Computed values

r2SCAN+rVV10 run on α-cristobalite SiO2(101) with 4.9 single silanols per nm², etch step (*O)3Si(CH3) + HF(g) → (*O)2SiF(CH3) + *OH (HF breaking the Si-O back bond), 1.63 nm² cell (remark: not checked against measurements) finished: adsorption energy ΔE_ads of the unreacted species (more negative = more strongly bound) = -0.64 eV, reaction energy from separated reactants to product = 0.42 eV, reaction energy at the most favourable site found (product relative to separated reactants) = -0.47 eV
ωB97M-V//r2SCAN+rVV10 run on bare monoclinic ZrO2(-111), ligand transfer O* + Hacnac → O-H* + acnac* (acnac = 4-iminopent-2-en-2-olate), which hands acnac to a top Zr atom (originally bonded to 6 O), 1.33 nm² cell (remark: not checked against measurements) finished: adsorption energy E_ads prior to reaction, with negative values for exothermic adsorption = -2.20 eV, reaction energy from the separated reactants to the product = -2.32 eV, reaction energy (from the separated reactants to the product, in the surface's lowest form found) = -2.55 eV
rev-vdW-DF2//r2SCAN+rVV10 run on β-Si3N4(0001) surface with 6.0 NH2 and 6.0 NH groups per nm², etch step (*N)Si(OH)3 + HCOOH(g) → *NH + Si(OCHO)(OH)3(g) (HCOOH breaking the last Si-N back bond; once the site has reacted with 2 H2O), 1.50 nm² cell (remark: not checked against measurements) finished: adsorption energy E_ads prior to reaction, with negative values for exothermic adsorption = -0.86 eV, reaction energy from the separated reactants to the separated products = 0.01 eV, reaction energy from the separated reactants to the adsorbed products, before desorption = -1.13 eV, ΔE_des of the gaseous product = 1.14 eV
HSE06-D3(BJ)//r2SCAN+rVV10 with a ωB97M-V cluster correction run on Cl-covered Ge(111) with one adatom bound to each topmost Ge, etch step (*Ge)3GeCl + H2O(g) → (*Ge)3Ge(OH) + HCl(g) (H2O replacing Cl), 1.25 nm² cell (remark: not checked against measurements) finished: adsorption energy ΔE_ads of the unreacted species (more negative = more strongly bound) = -0.11 eV, reaction energy from separated reactants to separated products = 0.57 eV, reaction energy from separated reactants to adsorbed products = 0.32 eV, desorption energy E_des of the volatile product = 0.25 eV
HSE06-D3(BJ)//r2SCAN+rVV10 run on Si(111), with one H on each top Si atom, etch step (*Si)3Si• + FNO(g) → (*Si)3SiF + NO(g) (the dangling bond taking F from FNO), 1.15 nm² cell (remark: not checked against measurements) finished: adsorption energy ΔE_ads of the unreacted species (more negative = more strongly bound) = -1.13 eV
HSE06-D3(BJ)//r2SCAN+rVV10 run on clean Si(001)-2×1 with a single Ga atom immediately beneath the site, reaction SiH4(g) → SiH3* + H* (dissociative adsorption) at the two atoms of one dimer (bare Si and bare Si), 2.36 nm² cell (remark: not checked against measurements) finished: E_ads of the unreacted molecule (negative = bound) = -0.50 eV, reaction energy relative to the separated reactants = -2.30 eV
RPBE//r2SCAN+rVV10 run on monoclinic HfO2(-111) with hydroxyl coverages of 2.3 OH/nm² (terminal) and 2.3 OH/nm² (bridging), reaction O-H* + SiMe3(OEt) → O-SiMe3* + EtOH (first ligand exchange), 1.31 nm² cell (remark: not checked against measurements) finished: E_ads of the unreacted molecule (negative = bound) = 0.49 eV, reaction energy at the most stable site found, from separated reactants to separated products = 0.23 eV
HSE06-D3(BJ)//r2SCAN+rVV10 run on hydroxylated bixbyite In2O3(111) surface with a bridging OH density of 3.4 nm⁻², reaction O-H* + SnMe4 → O-SnMe3* + CH4 (first ligand exchange), 1.78 nm² cell (remark: not checked against measurements) finished: E_ads of the unreacted molecule (negative = bound) = -0.83 eV, reaction energy from separated reactants to separated products = -0.82 eV, reaction energy at the most stable site found, from separated reactants to separated products = -1.28 eV, reaction energy from separated reactants to adsorbed products, before desorption = -1.09 eV, energy of desorption of the gaseous product = 0.27 eV